First-principles data

r²SCAN+rVV10 run on AlVO4 [R32] finished: DOS effective mass of electrons mde = 39.01 m0, minimum directional electron effective mass = 34.24 m0, interband spacing to the next-higher band at the electron band edge = 0.00 eV, hole density-of-states effective mass = 8.12 m0, effective hole mass mh* along the direction of smallest mass = 3.90 m0, hole effective mass in the heaviest direction = 7.76 m0
r2SCAN run on Na2CdBr2F2 [I4/mmm] finished: DOS effective mass of electrons mde = 0.41 m0, minimum directional electron effective mass = 0.38 m0, maximum directional electron effective mass = 0.43 m0, interband spacing to the next-higher band at the electron band edge = 3.16 eV, hole density-of-states effective mass = 10.21 m0, effective hole mass mh* along the direction of smallest mass = 2.17 m0
r2SCAN run on matlockite-type BiOI finished: DOS effective mass of electrons mde = 0.79 m0, minimum directional electron effective mass = 0.21 m0, maximum directional electron effective mass = 15.14 m0, interband spacing to the next-higher band at the electron band edge = 0.76 eV, hole density-of-states effective mass = 3.70 m0, effective hole mass mh* along the direction of smallest mass = 0.54 m0
r2SCAN run on SrSn₂Br₆ [C2/m] finished: DOS effective mass of electrons mde = 0.75 m0, minimum directional electron effective mass = 0.35 m0, maximum directional electron effective mass = 1.87 m0, interband spacing to the next-higher band at the electron band edge = 0.67 eV, hole density-of-states effective mass = 9.40 m0, effective hole mass mh* along the direction of smallest mass = 3.58 m0
r²SCAN+rVV10 run on scheelite-type PbWO₄ finished: DOS effective mass of electrons mde = 4.66 m0, minimum directional electron effective mass = 0.77 m0, maximum directional electron effective mass = 19.71 m0, interband spacing to the next-higher band at the electron band edge = 0.58 eV, hole density-of-states effective mass = 4.68 m0, effective hole mass mh* along the direction of smallest mass = 1.24 m0
r²SCAN+rVV10 run on ScInF₆ [P312] finished: DOS effective mass of electrons mde = 0.79 m0, minimum directional electron effective mass = 0.74 m0, maximum directional electron effective mass = 0.96 m0, interband spacing to the next-higher band at the electron band edge = 1.43 eV, hole density-of-states effective mass = 22.96 m0, effective hole mass mh* along the direction of smallest mass = 8.95 m0
r²SCAN+rVV10 run on Li₂PbF₆ [P3̄1m] finished: DOS effective mass of electrons mde = 0.89 m0, minimum directional electron effective mass = 0.88 m0, maximum directional electron effective mass = 0.94 m0, interband spacing to the next-higher band at the electron band edge = 5.00 eV, hole density-of-states effective mass = 14.80 m0, effective hole mass mh* along the direction of smallest mass = 4.62 m0
r²SCAN+rVV10 run on PbMg(BO₃)₂ [R3̄] finished: DOS effective mass of electrons mde = 1.08 m0, minimum directional electron effective mass = 0.70 m0, maximum directional electron effective mass = 3.17 m0, interband spacing to the next-higher band at the electron band edge = 4.81 eV, hole density-of-states effective mass = 17.82 m0, effective hole mass mh* along the direction of smallest mass = 2.44 m0
r²SCAN+rVV10 run on HgCd₂F₆ [I4/mmm] finished: DOS effective mass of electrons mde = 0.40 m0, minimum directional electron effective mass = 0.40 m0, maximum directional electron effective mass = 0.42 m0, interband spacing to the next-higher band at the electron band edge = 3.29 eV, hole density-of-states effective mass = 38.77 m0, effective hole mass mh* along the direction of smallest mass = 10.84 m0
r²SCAN+rVV10 run on CaAs2O6 [P-31m] finished: DOS effective mass of electrons mde = 0.48 m0, minimum directional electron effective mass = 0.43 m0, maximum directional electron effective mass = 0.66 m0, interband spacing to the next-higher band at the electron band edge = 1.70 eV, hole density-of-states effective mass = 17.35 m0, effective hole mass mh* along the direction of smallest mass = 3.51 m0
r²SCAN+rVV10 run on TiO2 [P42/nmc] finished: DOS effective mass of electrons mde = 1.23 m0, minimum directional electron effective mass = 0.60 m0, maximum directional electron effective mass = 6.05 m0, interband spacing to the next-higher band at the electron band edge = 0.46 eV, hole density-of-states effective mass = 6.81 m0, effective hole mass mh* along the direction of smallest mass = 1.40 m0; vs expt.: TiO2 (anatase, I41/amd): electron mass = 1 m_e (smallest effective mass, slightly oxygen-deficient), hole mass = 0.8 m_e
r²SCAN+D4 run on kyawthuite (BiSbO₄) [C2/c] finished: DOS effective mass of electrons mde = 1.25 m0, smallest vertical gap to the next band up among states near the conduction band edge = 0.77 eV, minimum directional electron effective mass = 0.45 m0, maximum directional electron effective mass = 4.32 m0, interband spacing to the next-higher band at the electron band edge = 0.84 eV, hole density-of-states effective mass = 4.96 m0
r²SCAN+rVV10 run on LuBiCl₆ [R3̄] finished: DOS effective mass of electrons mde = 2.15 m0, minimum directional electron effective mass = 0.72 m0, maximum directional electron effective mass = 1.19 m0, interband spacing to the next-higher band at the electron band edge = 0.24 eV, hole density-of-states effective mass = 7.08 m0, effective hole mass mh* along the direction of smallest mass = 2.58 m0
r²SCAN+rVV10 run on BeInF₅ [Pnma] finished: DOS effective mass of electrons mde = 0.64 m0, minimum directional electron effective mass = 0.59 m0, maximum directional electron effective mass = 0.74 m0, interband spacing to the next-higher band at the electron band edge = 1.40 eV, hole density-of-states effective mass = 11.26 m0, effective hole mass mh* along the direction of smallest mass = 7.13 m0
r²SCAN+D4 run on HgCd₂Cl₆ [P1̄] finished: DOS effective mass of electrons mde = 0.57 m0, smallest vertical gap to the next band up among states near the conduction band edge = 1.34 eV, minimum directional electron effective mass = 0.51 m0, maximum directional electron effective mass = 0.69 m0, interband spacing to the next-higher band at the electron band edge = 1.46 eV, hole density-of-states effective mass = 7.14 m0
r2SCAN run on K₂CdI₂F₂ [I4/mmm] finished: DOS effective mass of electrons mde = 0.46 m0, minimum directional electron effective mass = 0.34 m0, maximum directional electron effective mass = 0.56 m0, interband spacing to the next-higher band at the electron band edge = 3.17 eV, hole density-of-states effective mass = 4.63 m0, effective hole mass mh* along the direction of smallest mass = 1.71 m0
r²SCAN+rVV10 run on PbSb2O6 [P-31m] finished: DOS effective mass of electrons mde = 0.44 m0, minimum directional electron effective mass = 0.39 m0, maximum directional electron effective mass = 0.60 m0, interband spacing to the next-higher band at the electron band edge = 3.13 eV, hole density-of-states effective mass = 1.16 m0, effective hole mass mh* along the direction of smallest mass = 0.52 m0
r²SCAN+rVV10 run on SbO(AsO₄) [P2₁2₁2₁] finished: DOS effective mass of electrons mde = 0.43 m0, minimum directional electron effective mass = 0.40 m0, maximum directional electron effective mass = 0.48 m0, interband spacing to the next-higher band at the electron band edge = 2.03 eV, hole density-of-states effective mass = 12.58 m0, effective hole mass mh* along the direction of smallest mass = 2.73 m0
r²SCAN+rVV10 run on LiAsTeO₆ [P312] finished: DOS effective mass of electrons mde = 0.49 m0, minimum directional electron effective mass = 0.41 m0, maximum directional electron effective mass = 0.72 m0, interband spacing to the next-higher band at the electron band edge = 2.33 eV, hole density-of-states effective mass = 8.09 m0, effective hole mass mh* along the direction of smallest mass = 1.95 m0
r²SCAN+rVV10 run on rhombohedral BiAlO₃ finished: DOS effective mass of electrons mde = 0.82 m0, minimum directional electron effective mass = 0.37 m0, maximum directional electron effective mass = 0.40 m0, interband spacing to the next-higher band at the electron band edge = 1.98 eV, hole density-of-states effective mass = 7.25 m0, effective hole mass mh* along the direction of smallest mass = 2.23 m0
r²SCAN+rVV10 run on CaAl₂O(BO₃)₂ [R32] finished: DOS effective mass of electrons mde = 0.54 m0, minimum directional electron effective mass = 0.49 m0, maximum directional electron effective mass = 0.58 m0, interband spacing to the next-higher band at the electron band edge = 2.08 eV, hole density-of-states effective mass = 20.61 m0, effective hole mass mh* along the direction of smallest mass = 3.40 m0
r²SCAN+D4 run on CdBr₂ [R3̄m] finished: DOS effective mass of electrons mde = 0.30 m0, smallest vertical gap to the next band up among states near the conduction band edge = 0.94 eV, minimum directional electron effective mass = 0.29 m0, maximum directional electron effective mass = 0.33 m0, interband spacing to the next-higher band at the electron band edge = 1.14 eV, hole density-of-states effective mass = 11.26 m0
r²SCAN+rVV10 run on LiBiF₆ [R3̄] finished: DOS effective mass of electrons mde = 1.23 m0, minimum directional electron effective mass = 1.20 m0, maximum directional electron effective mass = 1.34 m0, interband spacing to the next-higher band at the electron band edge = 5.00 eV, hole density-of-states effective mass = 30.91 m0, effective hole mass mh* along the direction of smallest mass = 7.70 m0
r2SCAN run on TlIF₄ [P4/m] finished: DOS effective mass of electrons mde = 3.62 m0, minimum directional electron effective mass = 0.86 m0, maximum directional electron effective mass = 1.10 m0, interband spacing to the next-higher band at the electron band edge = 0.00 eV, hole density-of-states effective mass = 7.45 m0, effective hole mass mh* along the direction of smallest mass = 0.56 m0